Computed values

Pt1 Si2 Sn1 Sr1 in I4mm by r2SCAN → EFG tensor eigenvalue V_zz for Pt 2.53 ×10²¹ V/m², EFG asymmetry parameter η at the Pt site 0.00